{"compound": "α-cristobalite SiO2(101) with 4.9 single silanols per nm²", "system": "band of the C-H stretch of CH bonded to two C and O (3 modes per cell) at the reacting site after the step O-H* + Hf(OiPr)4 → O-Hf(OiPr)3* + iPrOH, 1.6 nm² cell", "method": "rev-vdW-DF2", "remark": "such values missed their lab check in r2SCAN+rVV10; the product may have lower forms", "harmonic wavenumber (intensity-weighted mean) [cm-1]": 2890}
{"compound": "hydroxylated monoclinic HfO₂(-111) with terminal and bridging OH densities of 2.3 and 2.3 nm⁻² respectively", "system": "band of the bend of SiH bonded to Hf and two O (mixed with the antisymmetric Hf-O stretch of O bonded to three Hf and Si; wag of H bonded to Hf and Si; one mode per cell) at the reacting site after the step O-H* + SiH3(NSi2H6) → O-SiH3* + disilazane, 1.3 nm² cell", "method": "r2SCAN+rVV10", "remark": "such values missed their lab check in r2SCAN+rVV10; the product may have lower forms; less sure, as it couples to atoms that were held", "harmonic wavenumber [cm-1]": 672, "harmonic wavenumber with D in place of H [cm-1]": 608}
{"compound": "hexagonal La₂O₃", "space_group": "P-3m1, no. 164", "system": "(Si_La + Si_La) complex, charge 0, C1 but nearly Cs symmetry, local vibrational mode: the highest of 6, mainly a stretch of O-Si", "method": "r2SCAN meta-GGA", "remark": "its lab check passed, but had no case like this", "harmonic wavenumber [cm-1]": 864, "harmonic wavenumber (³⁰Si in place of ²⁸Si at both of the defect's Si) [cm-1]": 850, "harmonic wavenumber (¹⁸O in place of ¹⁶O at an O 1.64 Å from the defect's Si) [cm-1]": 851}
{"compound": "Si(100)-2×1 saturated with one OH and one H per dimer (OH groups aligned on one side of the row)", "system": "band of the Mo-Cl stretch of Cl bonded to Mo (mixed with the skeletal bend at Mo bonded to Cl and three O; one mode per cell) at the reacting site before the step O-H* + O-MoO2Cl* → (O)2MoO2* + HCl (earlier: MoO2Cl2 binds at O-H and loses Cl as HCl), 1.2 nm² cell", "method": "r2SCAN+rVV10", "harmonic wavenumber [cm-1]": 449, "harmonic wavenumber with D in place of H [cm-1]": 456}
{"compound": "bare W(110) surface", "system": "band of the symmetric C-H stretch of CH2 bonded to C and S (one mode per cell) at the reacting site after the step EtSH → SEt* + H* (EtSH dissociates at a bond to H), 1.1 nm² cell", "method": "rev-vdW-DF2", "remark": "such values missed their lab check in r2SCAN+rVV10; the product may have lower forms", "harmonic wavenumber [cm-1]": 2958}
{"compound": "wurtzite GaN", "space_group": "P6₃mc, no. 186", "system": "(Al_Ga + Nᵢ) complex, charge 0, C1 symmetry, local vibrational mode: the 2nd highest of 6, shared by the defect's Al and N", "method": "r2SCAN meta-GGA", "harmonic wavenumber [cm-1]": 808, "harmonic wavenumber (¹⁵N in place of ¹⁴N at the defect's N) [cm-1]": 791, "harmonic wavenumber (¹⁵N in place of ¹⁴N at an N 1.37 Å from the defect's N) [cm-1]": 805}
{"compound": "OH-terminated α-Al₂O₃(0001) with 15.3 bridging OH nm⁻²", "system": "band of the symmetric Hf-O stretch of O bonded to two Al and Hf (mixed with the skeletal bend at Al bonded to six O; symmetric Al-O stretch of O bonded to two Al and Hf; one mode per cell) at the reacting site after the step O-H* + (O)2HfCl2* → (O)3HfCl* + HCl (earlier: HfCl4 binds at O-H and loses Cl as HCl, then the grafted group loses Cl as HCl to another O-H), 1.4 nm² cell", "method": "r2SCAN+rVV10", "remark": "such values missed their lab check in r2SCAN+rVV10; the product may have lower forms", "harmonic wavenumber [cm-1]": 887, "harmonic wavenumber with D in place of H [cm-1]": 887}
{"compound": "cubic diamond (C)", "system": "(As_C + Cᵢ) complex, charge +2, C1 but nearly Cs symmetry, local vibrational mode: the highest of 3 found about its light atoms, mainly a stretch of C-C", "method": "HSE06 at r2SCAN's lattice", "harmonic wavenumber [cm-1]": 1870}
{"compound": "bare Mo(110)", "system": "band of the in-plane vibration of H bonded to three Mo (mixed with the up-and-down vibration of H bonded to three Mo; the lower in wavenumber of 2 such; one mode per cell) at the reacting site after the step Et* → CH2=CH2* + H* (earlier: Et is adsorbed alone), 1.1 nm² cell", "method": "r2SCAN+rVV10", "remark": "such values missed their lab check in r2SCAN+rVV10; the product may have lower forms", "harmonic wavenumber [cm-1]": 815, "harmonic wavenumber with D in place of H [cm-1]": 578}
{"compound": "a-InGaZnO₄ terminated by OH at an areal density of 6.9 nm⁻²", "system": "band of the Zn-O stretch of O bonded to Al and two Zn (2 modes per cell) at the reacting site after the step O-H* + O-AlCl2* → (O)2AlCl* + HCl (earlier: AlCl3 monomer binds at O-H and loses Cl as HCl), 1.2 nm² cell", "method": "DFT (PBEsol)", "remark": "such values missed their lab check in r2SCAN+rVV10; one small patch, and a learned potential made the glass; other bonds also changed, which the equation doesn't show; the product may have lower forms", "harmonic wavenumber (intensity-weighted mean) [cm-1]": 493}
{"compound": "alpha-Ge", "system": "(Si_Ge + Liᵢ) complex, at the measured lattice, charge +1, C2v symmetry, local vibrational mode: the highest of 6, shared by the defect's Si and Li", "method": "r2SCAN meta-GGA", "harmonic wavenumber [cm-1]": 389, "harmonic wavenumber (64-site cell, one k-point) [cm-1]": 396, "harmonic wavenumber (⁶Li in place of ⁷Li at the defect's Li) [cm-1]": 405, "harmonic wavenumber (³⁰Si in place of ²⁸Si at the defect's Si) [cm-1]": 384}
{"compound": "bare Ru(0001)", "system": "band of the C-O stretch of CO bonded to W (mixed with the C-O stretch of CO bonded to Ru; the lower in wavenumber of 2 such; one mode per cell) at the reacting site after the step W(CO)5* → W(CO)4* + CO* (earlier: W(CO)6 dissociates at its bond to CO), 1.0 nm² cell", "method": "rev-vdW-DF2", "remark": "such values missed their lab check in r2SCAN+rVV10; the product may have lower forms", "harmonic wavenumber [cm-1]": 1994}
{"compound": "bare Rh(111)", "system": "band of the symmetric Rh-O stretch of O bonded to three Rh (one mode per cell) at the reacting site after the step OMe* → O* + CH3* (earlier: OMe is adsorbed alone), 1.0 nm² cell", "method": "r2SCAN+rVV10", "remark": "such values missed their lab check in r2SCAN+rVV10; the product may have lower forms", "harmonic wavenumber [cm-1]": 535, "harmonic wavenumber with D in place of H [cm-1]": 535}
{"compound": "bare Co(0001) surface", "system": "band of the antisymmetric Co-O stretch of O bonded to three Co (2 modes per cell) at the reacting site after the step MoO2Cl2 → MoOCl2* + O*, 0.8 nm² cell", "method": "r2SCAN+rVV10", "remark": "such values missed their lab check in r2SCAN+rVV10; the product may have lower forms", "harmonic wavenumber (intensity-weighted mean) [cm-1]": 439}
{"compound": "(0001)-oriented β-Si₃N₄ with 6.0 NH₂ and 6.0 NH surface species per nm²", "system": "band of the antisymmetric deformation of CH3 bonded to O (4 modes per cell) at the reacting site after the step N-H* + Si(nPr)(OMe)3 → N-Si(nPr)(OMe)2* + MeOH, 1.5 nm² cell", "method": "rev-vdW-DF2", "remark": "such values missed their lab check in r2SCAN+rVV10; the product may have lower forms", "harmonic wavenumber (intensity-weighted mean) [cm-1]": 1442}
{"compound": "Ir(111), with a quarter layer of O in fcc hollows (2×2)", "system": "band of the bend of CH bonded to two C and Ru (the 5th highest in wavenumber of 6 such; 2 modes per cell) at the reacting site after the step RuCp2 → Ru(C5H5)* + C5H5*, 1.0 nm² cell", "method": "r2SCAN+rVV10", "remark": "such values missed their lab check in r2SCAN+rVV10; the product may have lower forms", "harmonic wavenumber (intensity-weighted mean) [cm-1]": 907, "harmonic wavenumber with D in place of H [cm-1]": 724}